Simulation summary

formula; space group; method; shear modulus μ [GPa]; Young's modulus [GPa]
K6FeW2O12; #12; r²SCAN+U; 11; 31
EuAu2In4; Pnma; r2SCAN; 27; 73
BaBi2Ru8O24; Cm; r²SCAN+rVV10; 35; 94
Pd18P23S13; P1; r2SCAN; 28; 75
LiReO3; #56; r2SCAN; 135; 330
Ti2VCN2; #139; r2SCAN; 208; 500
AgPO3; P21/c; r2SCAN; 11; 29
rhombohedral LaOF; R-3m; r2SCAN; 54; 140